* Mo(110), with half a layer of O in threefold hollows (2×1) versus amorphous HfO2 with 6.7 OH per nm², initial uptake of MoO2Cl2 with no inhibitor, precursor at 10 Pa: transition-state theory on r2SCAN+rVV10 (no better than guessing on published processes) (remark: this method missed its lab check on sticking probabilities; first steps on ideal surfaces, not a film's selectivity; one patch of a glass that a learned potential made; this approach missed its lab check on selectivity; uptake on O-covered Mo may be too high) log₁₀ of the ratio of uptake rates, O-covered Mo to HfO2, at 250 °C 0.0, log₁₀ of the ratio of uptake rates, O-covered Mo to HfO2, at 400 °C 0.0, log₁₀ of the ratio of uptake rates, O-covered Mo to HfO2, at 550 °C -0.5